| compound | symmetry | system | measured | method | remark | result |
|---|---|---|---|---|---|---|
| SnO₂ | C2/c | - | SnO2 (tetragonal, P42/mnm): density = 7 g/cm³ | PBE | - | density 4.927 g/cm3; average nearest-neighbor distance 1.986 Å; lattice constant a 10.02 Å; cell parameter along the b axis 5.600 Å; c-axis length 7.432 Å; β (conventional cell) 103.0 deg |
| NbAs₂ | Pa-3 | - | - | SCAN | - | density of states within about 0.4 eV of the Fermi energy 1.132 states/eV per atom |
| bcc Nb | - | under 12 GPa | Nb (Im-3m) at ambient pressure: a = 3.3 Å (293 K, X-ray diffraction); Nb (bc cubic, Im-3m) at ambient pressure: density = 8.57 g/cm³ (293 K) | PBEsol | - | lattice constant a 3.208 Å; density 9.348 g/cm3; average nearest-neighbor distance 2.778 Å; minimum first-shell coordination distance d_min of Nb 2.778 Å; longest center-to-vertex distance in the Nb coordination polyhedron 2.778 Å; dilatation ΔV/V -5.651 % |
| CSi₃O₈ | R3m | - | - | MACE-MPA-0 (machine-learned potential) | - | volume per atom 15.3 Å3/atom |
| PdAg₄Cd₂In | R-3m | - | - | PBE | - | volume per atom 18.9 Å3/atom |
| antiperovskite Ca3SnO | Pm-3m | - | - | HSE06 | - | theoretical E_gap 0.41 eV |
| Co₂NiSi₆ | I4/mmm | - | - | revPBE | - | density of states within about 0.2 eV of the Fermi energy 0.263 states/eV per atom |
| ordered W₀.₂₅Mo₀.₇₅Te₂ | Imm2 | uniaxial strain ε = -2.4% along [010] | - | rev-vdW-DF2 | doubtful | me* 0.47 m₀ |
| BiNbBr₈ | C2/m | under biaxial strain of -0.75% in the (001) plane | - | HSE06@PBE | - | theoretical E_gap 1.47 eV |
| W₂MoSi₆ | I4/mmm | - | - | LDA | doubtful: it includes the strain energy of another functional's geometry | enthalpy of formation -0.48 eV atom⁻¹ |
| MgZn₄CdSe₆ | C2 | - | - | PBEsol | - | theoretical minimum direct band gap 1.234 eV |
| CuPt-ordered InGaSb2 | R3m | +2.4% biaxial strain in the (0001) plane | - | PBE | - | strain perpendicular to the (0001) plane -1.251 % |
| TiSi₃O₈ | P-4m2 | cell parameters taken from GeSi₃O₈ | - | rSCAN | - | theoretical E_gap 4.97 eV |
| GeVCSn | R3m | - | - | r2SCAN+rVV10 | - | average electron speed at the Fermi level 5.900 10⁵ m/s |
| Zr₂CTl MAX phase | - | - | - | r2SCAN | - | volume per atom 18.5 Å3/atom |
| C11b MoGe₂ | - | under biaxial strain of -0.5% in the (001) plane | - | PBE | - | min. optical phonon freq. at Γ (imag. as negative) 187.5 cm^-1 |